At the DFT-HSE06 level, V2W [Fd-3m, No. 227] shows a formation energy of -0.09 eV/atom.
According to DFT-PBEsol, VCr7Fe [Fmm2, No. 42] has a formation energy of 0.01 eV/atom.
At the r2SCAN+rVV10 level, Pb2FeTaO6 (lead iron tantalate) [I4/m, No. 87] (remark: not the ground state; doubtful: it includes the strain energy of another functional's geometry) shows a formation energy of -2.07 eV/atom.
At the DFT-HSE06 level, SrCaIrAuIn4 [P1, No. 1] shows a formation energy of -0.54 eV/atom.
According to MACE-MPA-0 (machine-learned potential), YPO4 (yttrium phosphate) [P6222, No. 180] has a formation energy of -3.00 eV/atom.
According to MACE-MPA-0+D3(BJ) (machine-learned potential), Cd5S3SeTe [Imm2] has a formation energy of -0.58 eV/atom.
At the rSCAN level, Ta2WSn [Ama2, No. 40] (remark: doubtful: it includes the strain energy of another functional's geometry) shows a formation energy of 0.00 eV/atom.
According to DFT-HSE06, NaLi3B4C4 [P-6m2, No. 187] has a formation energy of -0.29 eV/atom.